the reaction SiHCl3* → SiHCl2* + Cl* on Co/Si-terminated CoSi(100) precovered with 3.2 Me-amd per nm², 1.56 nm² cell, Me-amd: N,N'-dimethylacetamidinate; rev-vdW-DF2 (remark: the layer has a lower arrangement that the search missed; the barrier may be too low, as DFT didn't follow the whole path); Cl–Si distance in the transition state, breaking bond: 2.69 Å; magnitude of the TS imaginary frequency with the slab atoms held fixed: 103 cm^-1; net adsorbate charge at the transition state from Bader analysis: -0.78 e; ZPE difference between transition state and initial state: -0.08 eV
the reaction SiH2Cl2* → SiH2Cl* + Cl* on Ru/Si-terminated CsCl-type RuSi(110) precovered with 3.1 PF3 per nm², 0.97 nm² cell; rev-vdW-DF2 (remark: the barrier may be too high, as the path starts above the reactants' lowest state); Cl–Si distance in the transition state, breaking bond: 2.48 Å; magnitude of the TS imaginary frequency with the slab atoms held fixed: 41 cm^-1; net adsorbate charge at the transition state from Bader analysis: -0.17 e; ZPE difference between transition state and initial state: 0.03 eV
Cl elimination from adsorbed SiHCl$_{3}$ to adsorbed SiHCl$_{2}$ on Si-terminated RhSi(011) (MnP-type, lattice axes b < a < c) carrying 10.1 F/nm², simulation cell of 1.58 nm² in the surface plane; rev-vdW-DF2 (remark: the layer has a lower arrangement that the search missed; the surface itself rearranges; counts from the reactant's rearranged layer; the top may be too high, as its layer is in a higher form than the reactant's; may include a further rebuilding of the surface); Cl–Si distance in the transition state, breaking bond: 2.52 Å; magnitude of the TS imaginary frequency with the slab atoms held fixed: 154 cm^-1; net adsorbate charge at the transition state from Bader analysis: -0.18 e; ZPE difference between transition state and initial state: -0.03 eV